Calculated properties

| Crystal | Case | Functional | Remark | net Co loading per cycle at T = 100 °C [atoms/nm²] | net Si loading per cycle at T = 100 °C [atoms/nm²] |
|---|---|---|---|---|---|
| thermal-mode ALD of CoSi2, step 1 CoCl2, step 2 SiH4, step 3 H2, on the CoSi2(110) growth surface with both Co and Si in the terminating layer | doses: 10 Pa for 2 s then 100 Pa for 10 s then 100 Pa for 10 s, with 5 s purges | a mean-field microkinetic model on optB88-vdW//rev-vdW-DF2 (worse than guessing on published processes) | this model missed its lab check; growth may be false or begin too cold, as the functionals may put it too far downhill; growth from the precursor alone may be false; self-limited growth; the amount may depend on the film's assumed reach | 23 | 46 |